Computed values

## SO2 adsorbed at the bare (-111) face of monoclinic HfO2, molecularly adsorbed at 0.76 per nm²
r²SCAN+rVV10 results
shortest O-Hf bond length between adsorbate and surface: 2.18 Å
shortest S-O bond length between adsorbate and surface: 1.60 Å
largest adsorption-induced change in S-O bond length: 0.090 Å